First-principles data

When CsBiCdTe3 (space group Cmcm) is calculated with r2SCAN with spin-orbit coupling, the r2SCAN+SOC band gap is 0.54 eV.
When MgHgTe2 (space group R3m) is calculated with r2SCAN with spin-orbit coupling, the r2SCAN+SOC band gap is 0.41 eV.
When CaSb4Te7 (space group P-3m1) is calculated with r2SCAN with spin-orbit coupling, the r2SCAN+SOC band gap is 0.03 eV.
We ran r2SCAN with spin-orbit coupling on InSbTe3 (space group R3m) and found that its r2SCAN+SOC band gap is 0.00 eV.
We ran r2SCAN with spin-orbit coupling on K2Pb2O3 (space group I213) and found that its r2SCAN+SOC band gap is 1.32 eV.
When Hg2CdTe3 (space group Cc) is calculated with r2SCAN with spin-orbit coupling, the r2SCAN+SOC band gap is 0.00 eV.
When In2GeSe (space group I-42d) is calculated with r2SCAN with spin-orbit coupling, the r2SCAN+SOC band gap is 0.26 eV.